* wurtzite CdSe, point defect H_Se: DD-RSH-CAM + a hydrogenic model with r²SCAN's band mass (remark: spin-orbit coupling matters here, and is left out; this method missed its lab check) (0/+) CTL above the VBM 2.08 eV, (0/+) CTL below the CBM 0.02 eV
* β-Si₃N₄, Hᵢ-Hᵢ, ground-state structure at each charge state q: HSE (remark: the pair may not be bound; not checked against measurements) (0/2+) CTL above the VBM 1.39 eV, pressure derivative of the (+2/0) level position above the valence-band maximum -11 meV/GPa, linear pressure coefficient of E_CBM − ε(+2/0) 25 meV/GPa
* 4H-SiC [P6₃mc], point defect Agᵢ: DD-RSH-CAM (remark: a lower state may be missing; less sure for a partly filled d or f shell; this method missed its lab check) (+/2+) CTL above the VBM 0.53 eV, (+/2+) CTL below the CBM 2.81 eV
* Ti on W's site beside O on Se's site in free-standing monolayer 2H-WSe2: r²SCAN+rVV10 + spin-orbit coupling (remark: such values missed their lab check) (−/0) CTL above the VBM 0.41 eV, (−/0) CTL below the CBM 1.00 eV, ε(0/-1) vs. vacuum -4.68 eV, (2−/−) CTL above the VBM 1.37 eV, (2−/−) CTL below the CBM 0.04 eV, ε(-1/-2) vs. vacuum -3.72 eV
* m-ZrO₂, Vac_O-F_O, ground-state structure at each charge state q: HSE (remark: its two charges lie on unlike sites or axes; not checked against measurements) (0/+) CTL above the VBM 4.73 eV, pressure derivative of the (+1/0) level position above the valence-band maximum 3 meV/GPa, linear pressure coefficient of E_CBM − ε(+1/0) -6 meV/GPa
* O-for-Se substitution in a freestanding 1T-phase SnSe₂ monolayer: dielectric-dependent range-separated hybrid r²SCAN (remark: the defect holds the carrier little better than the perfect sheet does; such values missed their lab check) (0/2+) CTL above the VBM 0.17 eV, (0/2+) CTL below the CBM 2.19 eV, ε(+2/0) vs. vacuum -6.88 eV
* phosphorus-for-sulfur substitution paired with a neighbouring sulfur vacancy within the same sulfur sublayer of free-standing 1L 2H-WS₂: r²SCAN+rVV10 (remark: such values missed their lab check) (0/+) CTL above the VBM -0.26 eV, (0/+) CTL below the CBM 2.24 eV, ε(+1/0) vs. vacuum -6.22 eV, (−/0) CTL above the VBM 0.63 eV, (−/0) CTL below the CBM 1.34 eV, ε(0/-1) vs. vacuum -5.32 eV
* Y substituting for Mo in free-standing monolayer 2H-MoSe₂: rev-vdW-DF2 (remark: such values missed their lab check) (2−/−) CTL above the VBM 1.42 eV, (2−/−) CTL below the CBM 0.07 eV, ε(-1/-2) vs. vacuum -4.11 eV
* rhombohedral AlLaO₃, point defect Ru_Al: r²SCAN with HSE06 band edges (remark: less sure for a partly filled d or f shell; r2SCAN misplaces the host's 4f levels; the host's gap may be too narrow) (+/2+) CTL above the VBM 2.15 eV, (+/2+) CTL below the CBM 3.17 eV, (0/+) CTL above the VBM 2.75 eV, (0/+) CTL below the CBM 2.57 eV, (−/0) CTL above the VBM 3.42 eV, (−/0) CTL below the CBM 1.90 eV
* wurtzite CdS, point defect B_Cd: r²SCAN+rVV10 with HSE06 band edges + a hydrogenic model with r²SCAN's band mass (remark: this method missed its lab check) (0/+) CTL above the VBM 2.20 eV, (0/+) CTL below the CBM 0.03 eV
* sinoite (Si₂ON₂), point defect S_N: G0W0@r²SCAN + r²SCAN relaxation energies (remark: an unsure finite-size correction; a charge may not be stable; the host's gap may be too narrow; the carriers probably lie mostly on the host's atoms; not converged with the cell's size; not checked against measurements) (3−/2−) CTL above the VBM 6.24 eV
* alpha-Al2O3 [R-3c], interstitial Zn: r²SCAN with HSE06 band edges (remark: a lower state may be missing; the host's gap may be too narrow) (0/2+) CTL above the VBM 6.68 eV, (0/2+) CTL below the CBM 1.43 eV, (2−/0) CTL above the VBM 7.68 eV, (2−/0) CTL below the CBM 0.43 eV
* anatase TiO₂ [I4₁/amd], point defect Hᵢ: HSE06 + a hydrogenic model with r²SCAN's band mass (remark: the host's gap is unsure) (0/+) CTL above the VBM 3.68 eV, (0/+) CTL below the CBM 0.00 eV
* tetragonal TiBaO₃ [P4mm], point defect Si_O, 1b site, CN = 2 (Ti), d_avg = 2.05 Å: HSE06 + a hydrogenic model with r²SCAN's band mass (remark: the perfect host is probably unstable at 0 K; the host's gap is unsure) (+/2+) CTL above the VBM 3.37 eV, (+/2+) CTL below the CBM 0.00 eV, (0/+) CTL above the VBM 3.37 eV, (0/+) CTL below the CBM 0.00 eV
* HfZrO4 [P-1], In on Hf's site, an ordered alloy: DD-RSH-CAM (remark: this method missed its lab check) (2+/3+) CTL above the VBM 0.43 eV, (2+/3+) CTL below the CBM 6.08 eV, (+/2+) CTL above the VBM 1.28 eV, (+/2+) CTL below the CBM 5.24 eV, (−/+) CTL above the VBM 1.60 eV, (−/+) CTL below the CBM 4.92 eV
* 3R-MoS₂ [R3m], point defect B_Mo: G0W0@r²SCAN + r²SCAN+rVV10 relaxation energies (remark: not converged with the cell's size; not checked against measurements) (2−/−) CTL above the VBM 1.04 eV
* additional ruthenium atom in the amorphous Hf₂Si₂O₅N₂ matrix, averaged over the lowest-energy site in each cell: HSE06 on r²SCAN geometries (remark: not checked against measurements; a learned potential made the glass) (3+/4+) CTL above the VBM 0.47 eV, (2+/3+) CTL above the VBM 1.14 eV, (+/2+) CTL above the VBM 2.08 eV, (0/+) CTL above the VBM 2.46 eV, (−/0) CTL above the VBM 3.07 eV
* bromellite (BeO), Vac_O-Vac_Be, ground-state structure at each charge state q: r²SCAN (remark: its two charges lie on unlike sites or axes; not checked against measurements) (2−/−) CTL above the VBM 5.13 eV, pressure derivative of the (-1/-2) level position above the valence-band maximum -3 meV/GPa, linear pressure coefficient of E_CBM − ε(-1/-2) 52 meV/GPa
* Al₇GaN₈ [Cm], point defect W_Al, ordered-alloy cell, site 4b, N coordination number 4, mean interatomic distance to these N atoms 1.89 Å: G0W0@r²SCAN + r²SCAN relaxation energies (remark: spin-orbit coupling matters here, and is left out; less sure for a partly filled d or f shell; an unsure finite-size correction; the host's gap may be too narrow; not converged with the cell's size; not checked against measurements) (2+/3+) CTL above the VBM 1.86 eV
* zinc-blende GaP [F4̄3m], point defect Ti_Ga: HSE (remark: less sure for a partly filled d or f shell; this method missed its lab check) (0/+) CTL above the VBM 0.57 eV, (0/+) CTL below the CBM 1.69 eV, (−/0) CTL above the VBM 1.57 eV, (−/0) CTL below the CBM 0.69 eV [lab value: GaP (F-43m): defect level above the valence band 1 eV (for Ti, donor, substitutional, DLTS and DLOS), defect level above the valence band 1 eV (for Ti, donor), defect level below the conduction band 0.5 eV (for Ti, acceptor, substitutional, DLTS and DLOS), defect level below the conduction band 0.5 eV (for Ti, acceptor)]
* monoclinic Ga₂O₃, point defect Re_Ga, 4i Wyckoff site, 6 O neighbours, mean distance 2.00 Å: G0W0@r²SCAN + r²SCAN relaxation energies (remark: spin-orbit coupling matters here, and is left out; less sure for a partly filled d or f shell; an unsure finite-size correction; the carriers may be the host's own; a charge may not be stable; the host's gap may be too narrow; not converged with the cell's size; not checked against measurements) (3+/4+) CTL above the VBM 0.45 eV
* ruthenium ad-atom on a free-standing single sheet of hexagonal BN: dielectric-dependent range-separated hybrid r²SCAN (remark: such values missed their lab check) (0/+) CTL above the VBM 2.59 eV, ε(+1/0) vs. vacuum -5.25 eV, (−/0) CTL above the VBM 6.11 eV, ε(0/-1) vs. vacuum -1.74 eV
* monoclinic HfO₂ [P2₁/c], point defect Os_Hf, net magnetization 0 μB (q = -2), 1 μB (q = -3): DD-r²SCAN (remark: one charge is never the lowest (negative U)) (3−/2−) CTL above the VBM 5.46 eV, (3−/2−) CTL below the CBM 1.12 eV
* Cl at the S site of monolayer SnS in its puckered, phosphorene-type phase (free-standing): r²SCAN+rVV10 (remark: an unsure charge correction; such values missed their lab check) (2−/−) CTL above the VBM 2.37 eV, (2−/−) CTL below the CBM -0.50 eV, ε(-1/-2) vs. vacuum -2.58 eV